Calculated properties

When the surface reaction cyclo[CH(SiH)CHCHCHCH](ads) → Cp(ads) + SiH(ads) on Si-terminated hexagonal MoSi₂(101̄1) is calculated with harmonic transition-state theory on rev-vdW-DF2 (remark: this method missed its lab check on barriers), the log10(k_f/s⁻¹) at 200 °C is 5.2, the log10(k_f/s⁻¹) at 300 °C is 6.7, the log10(k_f/s⁻¹) at 400 °C is 7.8 and the log₁₀(k_−1/s⁻¹), reverse step, per site with θ = 1 for each reacting adsorbate, T = 300 °C is 7.8.
We ran HSE06 on r2SCAN geometries on an In atom (bonded to 5 O; to 6 O without the defect; 2.53 Å from the defect) at an O vacancy (charge 0; the missing O was bonded to 3 In and 1 Ga; nearest metals In at 1.3 Å, Ga at 2.0 Å, In at 2.4 Å, In at 2.5 Å and Zn at 3.1 Å) in amorphous oxide with a metal composition of In:Ga:Zn = 1:2:1 (remark: such values missed their lab check, which had only other elements; a learned potential made the glass) and found that its ¹¹⁵In NMR quadrupolar coupling parameter C_Q is 182 MHz.
We ran PBEsol ΔSCF on r2SCAN+rVV10 geometries on a C atom (bonded to H and 2 C; one of 3 alike) of intact adsorbed pyridine on unpassivated silicon (100) in the p(2×2) tilted-dimer structure (surface coverage 0.85 nm⁻²) (remark: not checked against measurements; less sure, as electrons probably drifted into a level that the hole pulls down) and found that its core-level C 1s binding-energy shift (relative to C bonded to H and 2 C in gaseous pyridine, 1.39 and 1.39 Å from its heavy neighbours) is -0.38 eV.
When a free-standing (1̄01) slab of monoclinic (P21/c) HfO₂ with 6 cation layers (uncovered surfaces) is calculated with r2SCAN+rVV10 (remark: not checked against measurements; the k-mesh can miss a band edge), the E_ea relative to the bulk conduction-band edge (mean of both sides) is 2.26 eV.
When a surface O atom (bonded to H and 2 Al; donating an H bond to O; 2.5 Å below the adsorbate-free surface's top heavy atom) beside intact adsorbed SiCl2 on Al₂O₃ (amorphous, 7.2 surface OH per nm²) (surface coverage 0.90 nm⁻²) is calculated with PBEsol ΔSCF on r2SCAN+rVV10 geometries (remark: its lab check passed, but had no case like this; one small patch, and a learned potential made the glass; the surface is metastable, as it has a lower form; at best metastable, as a reacted form is lower; a bond of the surface opens), the O 1s XPS peak position on a binding-energy scale zeroed at the adsorbate-free surface's vacuum level and calibrated with one measured line is 537.97 eV and the ΔBE(O 1s) vs. the substrate peak is 1.92 eV.
When fluorinated rutile SnO2(110), with 4.7 terminal F and 4.7 bridging F per nm², after replacing 2.3 O per nm² by 2 F each (1.29 nm² cell) is calculated with r2SCAN+rVV10 (remark: a rebuilt layer, which a real surface needn't reach; from a provisional projection; sensitive to the slab's thickness), the mean ICOHP of the intact back bonds to F before the modification (lifted surface Sn bonded to 3 F of the added atoms) is -3.74 eV and the mean ICOHP of the intact back bonds to F after the modification (lifted surface Sn bonded to 3 F of the added atoms) is -2.78 eV.
We ran harmonic transition-state theory on rev-vdW-DF2 on the reaction RuI* → Ru* + I* on Ru/Si-terminated CsCl-type RuSi(110) (remark: this method missed its lab check on barriers) and found that its log10(k_f/s⁻¹) at 200 °C is 6.9, its log10(k_f/s⁻¹) at 300 °C is 7.9, its log10(k_f/s⁻¹) at 400 °C is 8.5 and its log₁₀(k_−1/s⁻¹), reverse step, per site with θ = 1 for each reacting adsorbate, T = 300 °C is 10.8.
We ran rev-vdW-DF2 on the CH₃CH(CH)O–TiSi₂(131) adsorption system (Strukturbericht C54 substrate, Si/Ti termination, Miller indices in the a < b < c setting) (remark: this method missed its lab check) and found that its ΔE_f (vs. CH₄(g), H₂O(g), H₂(g)) is 1.21 eV.
When a free-standing (100) slab of nonpolar orthorhombic (Pbcn) ZrO₂ with 6 cation layers (indexed using lattice parameters 5.0, 5.6 and 5.2 Å, applied biaxial strain of -1.5%, nothing adsorbed) is calculated with r2SCAN+rVV10 (remark: not checked against measurements; the Pbcn crystal isn't quite a minimum; the film left that phase as it relaxed, and what it became depends on the search), the interlayer spacing between cation layers 1 and 2 (numbered from the surface, averaged over both faces) is 2.228 Å, the interlayer spacing between cation layers 2 and 3 (numbered from the surface, averaged over both faces) is 2.793 Å and the interlayer spacing between cation layers 3 and 4 (numbered from the surface, averaged over both faces) is 2.275 Å.
We ran GGA-PBEsol on (Dy, H) co-doped anatase TiO₂ (1 Dy_Ti + 1 H_i in 8 f.u.) (lowest-energy config. found, stress σ = 0, s.g. P1, ideal anatase axes a ≤ b) (remark: not checked against measurements) and found that its unit-cell dimension a is 3.764 Å, its length of lattice vector b is 3.795 Å, its c lattice parameter is 10.095 Å, its unit-cell volume per formula unit (V/Z) is 36.04 Å3 and its max(abs(α − 90°), abs(β − 90°), abs(γ − 90°)) is 0.8 degrees.
When a Zn atom (bonded to 4 O at 1.85 to 2.04 Å) in amorphous oxide with a metal composition of In:Ga:Zn = 2:1:2 (no defects, quench #4) is calculated with HSE06 on r2SCAN geometries (remark: such values missed their lab check; a learned potential made the glass), the C_Q(⁶⁷Zn) is -26.2 MHz.
We ran r2SCAN+rVV10 on the reaction O-H* + Ru(tmm)(CO)3 → O-Ru(CO)3(tmm·H)* (Ru(tmm)(CO)3 = tricarbonyl(trimethylenemethane)ruthenium) at a full inhibitor layer of acetylacetone (enol) (bound by Hacac + OH* → C5H7O2* + H2O; 2.8 per nm²), less one molecule per cell, on Cu₂O(100) slab with 5.6 bridge-bonded OH per nm² (native Cu oxide model) (surface cell area 1.43 nm²) and found that its Bader atomic charge of the O atom taking part in the reaction, at the transition state is -1.14 e, its Bader atomic charge of the H atom taking part in the reaction, at the transition state is 0.45 e, its Bader atomic charge of the Ru atom taking part in the reaction, at the transition state is 1.03 e and its Bader atomic charge of the C atom taking part in the reaction, at the transition state is -0.20 e.
We ran HSE on an O vacancy close to the interface between Al₂O₃ and 4H-SiC(0001) (0.5 Å into the amorphous Al2O3 from interface 2, the C face, (000-1), of 4H-SiC against Al2O3, at a site bonded to 1 Al + 1 C) (remark: one site in one model; the carrier is trapped on other atoms nearby; this method missed its lab check) and found that its C1̄3 Fermi contact hyperfine constant A_iso of the most spin-polarized atom, charge state -1 is 88.5 MHz.
We ran PBE0-D3(BJ) on gaseous SnMe3Et and found that its dipole moment is 0.15 D, its highest occupied molecular orbital (HOMO) energy is -7.18 eV, its calculated HOMO/LUMO gap, ΔE_H-L is 6.84 eV, its vibrational zero-point energy is 452.8 kJ/mol, its molar entropy under standard conditions of pressure, 298 K is 449 J/(mol K) and its harmonic frequency of the strongest IR band is 776 cm-1.
When CoH(PF₃) on the Si-terminated (111) surface of CoSi₂ is calculated with rev-vdW-DF2 (remark: this method missed its lab check), the formation energy taking Co(s), HF(g), PH₃(g) and H₂(g) as the reference states is -3.56 eV.
We ran HSE06 on r2SCAN+rVV10 geometries on polar o-HfO₂ with 18.8% of the cations replaced by La and 4.69% of the O sites left vacant as compensation (no applied stress, one SQS realization with cell contents Hf₂₆La₆O₆₁) (remark: not checked against measurements; the polar phase is strongly distorted) and found that its calculated band gap (counting any defect levels) is 5.23 eV.
We ran GGA-PBEsol on (303̄2)[12̄10] symmetric tilt grain boundary in hcp Ru (remark: the same calculation in r2SCAN missed its lab check) and found that its E_GB is 1.774 J/m^2.
When the reaction MoO2Cl2 → MoO2Cl* + Cl* at a full inhibitor layer of ethanol (bound by EtOH → C2H5O* + ½ H2; 5.9 per nm²), less one molecule per cell, on clean Mo(110) (surface cell area 1.54 nm²) is calculated with r2SCAN+rVV10 (remark: not checked against measurements; the reference layer relaxed to a lower form), the ΔE, separated reactants → adsorbed products is -4.56 eV.
We ran ωB97M-V/SMD//B3LYP-D4 on the third transition state (TS3) in the mechanism by which HF breaks the Si–O bond of Si(OSiH₃)₂(OCH₃)-OSiH₃ (a cluster representing SiO₂) in water (3 further explicit waters, etchant at 1 mol/L, associative path; at this point: Si-O breaks) and found that its WBI(Si–O_leaving) is 0.21, its net atomic charge of the silicon centre from intrinsic atomic orbitals is 1.94 e and its intrinsic atomic orbital (IAO) charge of the departing oxygen is -0.86 e.
We ran ωB97M(2)//PBE0-D3(BJ) on the gas-phase reaction Pt(iPrCp)2 → Pt(iPrCp) + iPrCp (remark: not checked against measurements) and found that its bond dissociation enthalpy, ΔH_298 is 377.7 kJ/mol.
We ran r2SCAN+rVV10 on one Rh atom on free-standing monolayer 1H-MoS2 with two neighbouring empty S columns (where it lands) and found that its Bader effective charge of Rh, positive for electron loss is -0.09 e, its Hirshfeld atomic spin moment, Rh is 0.71 Bohr magnetons, its M_tot is 1 Bohr magnetons, its shortest Rh-Mo distance is 2.47 Å and its shortest Rh-S distance is 2.56 Å.
When bis(cyclopentadienyl)dimethylhafnium adsorbed on β-Si3N4(0001) with 6.0 OH and 6.0 NH per nm² (1.50 nm² cell) is calculated with r2SCAN+rVV10 (remark: the slab has a lower form), the shortest adsorbate–surface C–H distance (C of the adsorbate, H of the surface) is 2.15 Å and the Q_Bader(adsorbate) is 0.06 e.
We ran PBE0-D3(BJ)//ωB97X-D3(BJ) on ion-pair production in the gas phase (e + InCl₃(OH₂) → H₂O⁺ + InCl₃⁻ + e) (remark: not checked against measurements) and found that its thermochemical onset at 0 K is 10.72 eV.
We ran HSE on HfO₂:(Al,V) in the polar Pca2₁ phase, on 6.25% and 6.25% of cation sites respectively (no applied stress, one SQS realization with cell contents Hf₂₈Al₂V₂O₆₄) (remark: the polar phase is strongly distorted) and found that its mean strain-clamped static permittivity, electronic plus ionic is 31.6, its ε_11^S (static, a = long axis) is 19.9, its clamped static relative permittivity along b is 34.7 and its low-frequency dielectric constant along [001], the polar axis, at constant strain is 40.2.